Calculated properties

* Ca3SnSe4 in P4/mmm: AMSET without the carriers' screening of phonons (r²SCAN's bands fitted to HSE06's, with spin-orbit coupling) AMSET-calculated hole mobility μh at 600 K 76 cm2/V·s, AMSET-calculated p-type power factor maximized over carrier concentration at 600 K 8.7 μW/(cm K²), Seebeck coefficient calculated with AMSET at 600 K and a hole concentration of 10¹⁹ cm⁻³ 251 uV/K, peak p-type ZT at 600 K with an assumed lattice thermal conductivity 0.43, AMSET hole mobility along the second-best axis at 600 K 114 cm2/V·s, 1/τ_POP (holes, pure crystal, 600 K) 181.2 per ps
* Hf2N2S in Immm: AMSET without the carriers' screening of phonons (r²SCAN's bands fitted to HSE06's, with spin-orbit coupling) AMSET-calculated hole mobility μh at 600 K 20 cm2/V·s, AMSET-calculated p-type power factor maximized over carrier concentration at 600 K 5.7 μW/(cm K²), Seebeck coefficient calculated with AMSET at 600 K and a hole concentration of 10¹⁹ cm⁻³ 329 uV/K, peak p-type ZT at 600 K with an assumed lattice thermal conductivity 0.27, AMSET hole mobility along the second-best axis at 600 K 28 cm2/V·s, 1/τ_POP (holes, pure crystal, 600 K) 152.5 per ps
* C3IrN3Sr3 in P6_3/m, temperature: 600, carriers: holes, doping: 19: AMSET, without screening, in r²SCAN with spin-orbit coupling AMSET-calculated hole mobility μh at 600 K 0.0 cm2/V·s, Seebeck coefficient calculated with AMSET at 600 K and a hole concentration of 10¹⁹ cm⁻³ 598 uV/K, AMSET-calculated p-type power factor maximized over carrier concentration at 600 K 1.9 μW/(cm K²)
* Li2MgSiS4 in Pmn21: AMSET without the carriers' screening of phonons (r²SCAN's bands fitted to HSE06's, with spin-orbit coupling) AMSET-calculated hole mobility μh at 600 K 2 cm2/V·s, AMSET-calculated p-type power factor maximized over carrier concentration at 600 K 2.4 μW/(cm K²), Seebeck coefficient calculated with AMSET at 600 K and a hole concentration of 10¹⁹ cm⁻³ 499 uV/K, peak p-type ZT at 600 K with an assumed lattice thermal conductivity 0.14, AMSET hole mobility along the second-best axis at 600 K 1 cm2/V·s, 1/τ_POP (holes, pure crystal, 600 K) 416.3 per ps
* Ga4Sb2SiTe in I-42m: AMSET without the carriers' screening of phonons (r²SCAN's bands fitted to HSE06's, with spin-orbit coupling) AMSET-calculated hole mobility μh at 600 K 196 cm2/V·s, AMSET-calculated p-type power factor maximized over carrier concentration at 600 K 36.1 μW/(cm K²), Seebeck coefficient calculated with AMSET at 600 K and a hole concentration of 10¹⁹ cm⁻³ 317 uV/K, peak p-type ZT at 600 K with an assumed lattice thermal conductivity 1.06, AMSET hole mobility along the second-best axis at 600 K 201 cm2/V·s, 1/τ_POP (holes, pure crystal, 600 K) 21.3 per ps
* CdI2-type hafnium(IV) selenide, temperature: 600, bands: hse06, carriers: holes, doping: 19: AMSET without the carriers' screening of phonons (r²SCAN's bands fitted to HSE06's, with spin-orbit coupling) AMSET-calculated hole mobility μh at 600 K 20 cm2/V·s, AMSET hole mobility along the second-best axis at 600 K 24 cm2/V·s, polar optical phonon (POP) fraction of intrinsic hole scattering at 600 K 97 %, 1/τ_POP (holes, pure crystal, 600 K) 187.1 per ps, μh (p = 10¹⁹ cm⁻³, 600 K, AMSET) 18 cm2/V·s, electrical conductivity σ computed with AMSET for 10¹⁹ cm⁻³ hole doping at 600 K 29 S/cm
* CdSe4Zn3 in Pmn2_1: AMSET without the carriers' screening of phonons (r²SCAN's bands fitted to HSE06's, with spin-orbit coupling) AMSET-calculated hole mobility μh at 600 K 10 cm2/V·s, AMSET-calculated p-type power factor maximized over carrier concentration at 600 K 6.9 μW/(cm K²), Seebeck coefficient calculated with AMSET at 600 K and a hole concentration of 10¹⁹ cm⁻³ 406 uV/K, peak p-type ZT at 600 K with an assumed lattice thermal conductivity 0.32, AMSET hole mobility along the second-best axis at 600 K 10 cm2/V·s, 1/τ_POP (holes, pure crystal, 600 K) 189.2 per ps
* O14SrTa8 in Pbam: AMSET without the carriers' screening of phonons (r²SCAN's bands fitted to HSE06's, with spin-orbit coupling) AMSET-calculated hole mobility μh at 600 K 0.0 cm2/V·s, AMSET-calculated p-type power factor maximized over carrier concentration at 600 K 1.2 μW/(cm K²), Seebeck coefficient calculated with AMSET at 600 K and a hole concentration of 10¹⁹ cm⁻³ 552 uV/K, peak p-type ZT at 600 K with an assumed lattice thermal conductivity 0.07, AMSET hole mobility along the second-best axis at 600 K 0.0 cm2/V·s, 1/τ_POP (holes, pure crystal, 600 K) 465.9 per ps
* MgZn3Se4 in I-42m: AMSET without the carriers' screening of phonons (r²SCAN's bands fitted to HSE06's, with spin-orbit coupling) AMSET-calculated hole mobility μh at 600 K 12 cm2/V·s, AMSET-calculated p-type power factor maximized over carrier concentration at 600 K 9.9 μW/(cm K²), Seebeck coefficient calculated with AMSET at 600 K and a hole concentration of 10¹⁹ cm⁻³ 420 uV/K, peak p-type ZT at 600 K with an assumed lattice thermal conductivity 0.41, AMSET hole mobility along the second-best axis at 600 K 12 cm2/V·s, 1/τ_POP (holes, pure crystal, 600 K) 164.4 per ps
* CsGaS2-mC16: AMSET without the carriers' screening of phonons (r²SCAN's bands fitted to HSE06's, with spin-orbit coupling) AMSET-calculated hole mobility μh at 600 K 0.0 cm2/V·s, AMSET-calculated p-type power factor maximized over carrier concentration at 600 K 1.9 μW/(cm K²), Seebeck coefficient calculated with AMSET at 600 K and a hole concentration of 10¹⁹ cm⁻³ 581 uV/K, peak p-type ZT at 600 K with an assumed lattice thermal conductivity 0.11, AMSET hole mobility along the second-best axis at 600 K 0.0 cm2/V·s, 1/τ_POP (holes, pure crystal, 600 K) 1231.7 per ps
* AsGaInP in R3m, temperature: 600, bands: hse06, carriers: holes, doping: 19: AMSET without the carriers' screening of phonons (r²SCAN's bands fitted to HSE06's, without spin-orbit coupling) AMSET-calculated hole mobility μh at 600 K 97 cm2/V·s, AMSET hole mobility along the second-best axis at 600 K 132 cm2/V·s, polar optical phonon (POP) fraction of intrinsic hole scattering at 600 K 85 %, 1/τ_POP (holes, pure crystal, 600 K) 41.4 per ps, μh (p = 10¹⁹ cm⁻³, 600 K, AMSET) 67 cm2/V·s, electrical conductivity σ computed with AMSET for 10¹⁹ cm⁻³ hole doping at 600 K 108 S/cm
* wolframite-type scandium orthotantalate: AMSET without the carriers' screening of phonons (r²SCAN's bands fitted to HSE06's, with spin-orbit coupling) AMSET-calculated hole mobility μh at 600 K 1 cm2/V·s, AMSET-calculated p-type power factor maximized over carrier concentration at 600 K 4.6 μW/(cm K²), Seebeck coefficient calculated with AMSET at 600 K and a hole concentration of 10¹⁹ cm⁻³ 585 uV/K, peak p-type ZT at 600 K with an assumed lattice thermal conductivity 0.26, AMSET hole mobility along the second-best axis at 600 K 1 cm2/V·s, 1/τ_POP (holes, pure crystal, 600 K) 409.7 per ps
* BeCdP4Si2 in I-4: AMSET without the carriers' screening of phonons (r²SCAN's bands fitted to HSE06's, with spin-orbit coupling) AMSET-calculated hole mobility μh at 600 K 77 cm2/V·s, AMSET-calculated p-type power factor maximized over carrier concentration at 600 K 38.6 μW/(cm K²), Seebeck coefficient calculated with AMSET at 600 K and a hole concentration of 10¹⁹ cm⁻³ 429 uV/K, peak p-type ZT at 600 K with an assumed lattice thermal conductivity 1.14, AMSET hole mobility along the second-best axis at 600 K 80 cm2/V·s, 1/τ_POP (holes, pure crystal, 600 K) 32.9 per ps
* KTlBr4 in Pnna: AMSET without the carriers' screening of phonons (r²SCAN's bands fitted to HSE06's, with spin-orbit coupling) AMSET-calculated hole mobility μh at 600 K 0.0 cm2/V·s, AMSET-calculated p-type power factor maximized over carrier concentration at 600 K 0.4 μW/(cm K²), Seebeck coefficient calculated with AMSET at 600 K and a hole concentration of 10¹⁹ cm⁻³ 445 uV/K, peak p-type ZT at 600 K with an assumed lattice thermal conductivity 0.03, AMSET hole mobility along the second-best axis at 600 K 0.0 cm2/V·s, 1/τ_POP (holes, pure crystal, 600 K) 1357.6 per ps
* AgCuSiTe4Zn in I-4: AMSET without the carriers' screening of phonons (r²SCAN's bands fitted to HSE06's, with spin-orbit coupling) AMSET-calculated hole mobility μh at 600 K 90 cm2/V·s, AMSET-calculated p-type power factor maximized over carrier concentration at 600 K 23.6 μW/(cm K²), Seebeck coefficient calculated with AMSET at 600 K and a hole concentration of 10¹⁹ cm⁻³ 331 uV/K, peak p-type ZT at 600 K with an assumed lattice thermal conductivity 0.75, AMSET hole mobility along the second-best axis at 600 K 92 cm2/V·s, 1/τ_POP (holes, pure crystal, 600 K) 36.9 per ps
* hexagonal antiperovskite Ba3BiN: AMSET without the carriers' screening of phonons (r²SCAN's bands fitted to HSE06's, with spin-orbit coupling) AMSET-calculated hole mobility μh at 600 K 32 cm2/V·s, AMSET-calculated p-type power factor maximized over carrier concentration at 600 K 5.1 μW/(cm K²), Seebeck coefficient calculated with AMSET at 600 K and a hole concentration of 10¹⁹ cm⁻³ 271 uV/K, peak p-type ZT at 600 K with an assumed lattice thermal conductivity 0.25, AMSET hole mobility along the second-best axis at 600 K 37 cm2/V·s, 1/τ_POP (holes, pure crystal, 600 K) 168.4 per ps
* PSe2 in P21: AMSET without the carriers' screening of phonons (r²SCAN's bands fitted to HSE06's, with spin-orbit coupling) AMSET-calculated hole mobility μh at 600 K 7 cm2/V·s, AMSET-calculated p-type power factor maximized over carrier concentration at 600 K 6.5 μW/(cm K²), Seebeck coefficient calculated with AMSET at 600 K and a hole concentration of 10¹⁹ cm⁻³ 474 uV/K, peak p-type ZT at 600 K with an assumed lattice thermal conductivity 0.34, AMSET hole mobility along the second-best axis at 600 K 8 cm2/V·s, 1/τ_POP (holes, pure crystal, 600 K) 127.7 per ps
* Pb2P2S6 in P21/c: AMSET without the carriers' screening of phonons (r²SCAN's bands fitted to HSE06's, with spin-orbit coupling) AMSET-calculated hole mobility μh at 600 K 1 cm2/V·s, AMSET-calculated p-type power factor maximized over carrier concentration at 600 K 2.9 μW/(cm K²), Seebeck coefficient calculated with AMSET at 600 K and a hole concentration of 10¹⁹ cm⁻³ 506 uV/K, peak p-type ZT at 600 K with an assumed lattice thermal conductivity 0.17, AMSET hole mobility along the second-best axis at 600 K 1 cm2/V·s, 1/τ_POP (holes, pure crystal, 600 K) 696.0 per ps
* Ge2SeS in Pmc21: AMSET without the carriers' screening of phonons (r²SCAN's bands fitted to HSE06's, with spin-orbit coupling) AMSET-calculated hole mobility μh at 600 K 13 cm2/V·s, AMSET-calculated p-type power factor maximized over carrier concentration at 600 K 14.0 μW/(cm K²), Seebeck coefficient calculated with AMSET at 600 K and a hole concentration of 10¹⁹ cm⁻³ 426 uV/K, peak p-type ZT at 600 K with an assumed lattice thermal conductivity 0.50, AMSET hole mobility along the second-best axis at 600 K 12 cm2/V·s, 1/τ_POP (holes, pure crystal, 600 K) 129.3 per ps
* AgGaGeS4 (silver gallium germanium sulfide) in I-4: AMSET without the carriers' screening of phonons (r²SCAN's bands fitted to HSE06's, with spin-orbit coupling) AMSET-calculated hole mobility μh at 600 K 2 cm2/V·s, AMSET-calculated p-type power factor maximized over carrier concentration at 600 K 6.6 μW/(cm K²), Seebeck coefficient calculated with AMSET at 600 K and a hole concentration of 10¹⁹ cm⁻³ 587 uV/K, peak p-type ZT at 600 K with an assumed lattice thermal conductivity 0.34, AMSET hole mobility along the second-best axis at 600 K 2 cm2/V·s, 1/τ_POP (holes, pure crystal, 600 K) 418.4 per ps
* I4NaSb in C2/m: AMSET without the carriers' screening of phonons (r²SCAN's bands fitted to HSE06's, with spin-orbit coupling) AMSET-calculated hole mobility μh at 600 K 1 cm2/V·s, AMSET-calculated p-type power factor maximized over carrier concentration at 600 K 1.7 μW/(cm K²), Seebeck coefficient calculated with AMSET at 600 K and a hole concentration of 10¹⁹ cm⁻³ 549 uV/K, peak p-type ZT at 600 K with an assumed lattice thermal conductivity 0.10, AMSET hole mobility along the second-best axis at 600 K 1 cm2/V·s, 1/τ_POP (holes, pure crystal, 600 K) 1143.1 per ps
* AsAuNa2 in Cmcm: AMSET without the carriers' screening of phonons (r²SCAN's bands fitted to HSE06's, with spin-orbit coupling) AMSET-calculated hole mobility μh at 600 K 21 cm2/V·s, AMSET-calculated p-type power factor maximized over carrier concentration at 600 K 17.3 μW/(cm K²), Seebeck coefficient calculated with AMSET at 600 K and a hole concentration of 10¹⁹ cm⁻³ 431 uV/K, peak p-type ZT at 600 K with an assumed lattice thermal conductivity 0.75, AMSET hole mobility along the second-best axis at 600 K 5 cm2/V·s, 1/τ_POP (holes, pure crystal, 600 K) 157.0 per ps
* wurtzite CdSe in P63mc: AMSET without the carriers' screening of phonons (r²SCAN's bands fitted to HSE06's, with spin-orbit coupling) AMSET-calculated hole mobility μh at 600 K 10 cm2/V·s, AMSET-calculated p-type power factor maximized over carrier concentration at 600 K 8.6 μW/(cm K²), Seebeck coefficient calculated with AMSET at 600 K and a hole concentration of 10¹⁹ cm⁻³ 417 uV/K, peak p-type ZT at 600 K with an assumed lattice thermal conductivity 0.37, AMSET hole mobility along the second-best axis at 600 K 10 cm2/V·s, 1/τ_POP (holes, pure crystal, 600 K) 185.6 per ps
* Ca9O2Sn3 in P-3m1: AMSET without the carriers' screening of phonons (r²SCAN's bands fitted to HSE06's, with spin-orbit coupling) AMSET-calculated hole mobility μh at 600 K 9 cm2/V·s, AMSET-calculated p-type power factor maximized over carrier concentration at 600 K 10.4 μW/(cm K²), Seebeck coefficient calculated with AMSET at 600 K and a hole concentration of 10¹⁹ cm⁻³ 431 uV/K, peak p-type ZT at 600 K with an assumed lattice thermal conductivity 0.43, AMSET hole mobility along the second-best axis at 600 K 8 cm2/V·s, 1/τ_POP (holes, pure crystal, 600 K) 136.9 per ps
* Br3SbSr3 in Pm-3m: AMSET without the carriers' screening of phonons (r²SCAN's bands fitted to HSE06's, with spin-orbit coupling) AMSET-calculated hole mobility μh at 600 K 9 cm2/V·s, AMSET-calculated p-type power factor maximized over carrier concentration at 600 K 2.9 μW/(cm K²), Seebeck coefficient calculated with AMSET at 600 K and a hole concentration of 10¹⁹ cm⁻³ 332 uV/K, peak p-type ZT at 600 K with an assumed lattice thermal conductivity 0.15, AMSET hole mobility along the second-best axis at 600 K 9 cm2/V·s, 1/τ_POP (holes, pure crystal, 600 K) 392.2 per ps
* Ba3OP3Ta in Pnma: AMSET without the carriers' screening of phonons (r²SCAN's bands fitted to HSE06's, with spin-orbit coupling) AMSET-calculated hole mobility μh at 600 K 4 cm2/V·s, AMSET-calculated p-type power factor maximized over carrier concentration at 600 K 2.0 μW/(cm K²), Seebeck coefficient calculated with AMSET at 600 K and a hole concentration of 10¹⁹ cm⁻³ 382 uV/K, peak p-type ZT at 600 K with an assumed lattice thermal conductivity 0.11, AMSET hole mobility along the second-best axis at 600 K 4 cm2/V·s, 1/τ_POP (holes, pure crystal, 600 K) 391.8 per ps
* Bi2SrTe4 in R-3m: AMSET without the carriers' screening of phonons (r²SCAN's bands fitted to HSE06's, with spin-orbit coupling) AMSET-calculated hole mobility μh at 600 K 27 cm2/V·s, AMSET-calculated p-type power factor maximized over carrier concentration at 600 K 2.3 μW/(cm K²), Seebeck coefficient calculated with AMSET at 600 K and a hole concentration of 10¹⁹ cm⁻³ 41 uV/K, peak p-type ZT at 600 K with an assumed lattice thermal conductivity 0.11, AMSET hole mobility along the second-best axis at 600 K 38 cm2/V·s, 1/τ_POP (holes, pure crystal, 600 K) 167.9 per ps
* BiInS3 in P21/m: AMSET without the carriers' screening of phonons (r²SCAN's bands fitted to HSE06's, with spin-orbit coupling) AMSET-calculated hole mobility μh at 600 K 4 cm2/V·s, AMSET-calculated p-type power factor maximized over carrier concentration at 600 K 11.4 μW/(cm K²), Seebeck coefficient calculated with AMSET at 600 K and a hole concentration of 10¹⁹ cm⁻³ 522 uV/K, peak p-type ZT at 600 K with an assumed lattice thermal conductivity 0.52, AMSET hole mobility along the second-best axis at 600 K 5 cm2/V·s, 1/τ_POP (holes, pure crystal, 600 K) 354.7 per ps
* AsK in P2_12_12_1: AMSET without the carriers' screening of phonons (r²SCAN's bands fitted to HSE06's, with spin-orbit coupling) AMSET-calculated hole mobility μh at 600 K 3 cm2/V·s, AMSET-calculated p-type power factor maximized over carrier concentration at 600 K 2.8 μW/(cm K²), Seebeck coefficient calculated with AMSET at 600 K and a hole concentration of 10¹⁹ cm⁻³ 439 uV/K, peak p-type ZT at 600 K with an assumed lattice thermal conductivity 0.15, AMSET hole mobility along the second-best axis at 600 K 1 cm2/V·s, 1/τ_POP (holes, pure crystal, 600 K) 460.5 per ps
* AcAs in Fm-3m, temperature: 600, carriers: holes, doping: 19: AMSET, without screening, in r²SCAN with spin-orbit coupling AMSET-calculated hole mobility μh at 600 K 32 cm2/V·s, Seebeck coefficient calculated with AMSET at 600 K and a hole concentration of 10¹⁹ cm⁻³ 142 uV/K, AMSET-calculated p-type power factor maximized over carrier concentration at 600 K 26.9 μW/(cm K²)
* Ag2ZnSiO4 in Pc: AMSET without the carriers' screening of phonons (r²SCAN's bands fitted to HSE06's, with spin-orbit coupling) AMSET-calculated hole mobility μh at 600 K 0.0 cm2/V·s, AMSET-calculated p-type power factor maximized over carrier concentration at 600 K 1.6 μW/(cm K²), Seebeck coefficient calculated with AMSET at 600 K and a hole concentration of 10¹⁹ cm⁻³ 606 uV/K, peak p-type ZT at 600 K with an assumed lattice thermal conductivity 0.09, AMSET hole mobility along the second-best axis at 600 K 0.0 cm2/V·s, 1/τ_POP (holes, pure crystal, 600 K) 738.4 per ps
* Al2SbAs in I-42d: AMSET without the carriers' screening of phonons (r²SCAN's bands fitted to HSE06's, with spin-orbit coupling) AMSET-calculated hole mobility μh at 600 K 76 cm2/V·s, AMSET-calculated p-type power factor maximized over carrier concentration at 600 K 29.4 μW/(cm K²), Seebeck coefficient calculated with AMSET at 600 K and a hole concentration of 10¹⁹ cm⁻³ 384 uV/K, peak p-type ZT at 600 K with an assumed lattice thermal conductivity 0.90, AMSET hole mobility along the second-best axis at 600 K 72 cm2/V·s, 1/τ_POP (holes, pure crystal, 600 K) 35.6 per ps